DFT (r2SCAN) run on CuPd₂As [Fm3̄m] finished: average DOS within approximately ±0.4 eV of the Fermi level = 0.393 states/eV per atom
r2SCAN+D3(BJ)-ATM run on RhMg₂ [Cmcm], Nᵢ⁰ center, supercell size: 36 atoms finished: average DOS within approximately ±0.4 eV of the Fermi level = 0.284 states/eV per atom
r2SCAN+D3(BJ)-ATM run on PdSr₂Ge₂ [C2/m], V_Ge⁰ center (9-fold site), supercell size: 30 atoms finished: average DOS within approximately ±0.4 eV of the Fermi level = 0.496 states/eV per atom
optB86b-vdW run on La₂Ca₄As₃O₂ [I4/mmm] (remark: doubtful) finished: average DOS within approximately ±0.4 eV of the Fermi level = 0.255 states/eV per atom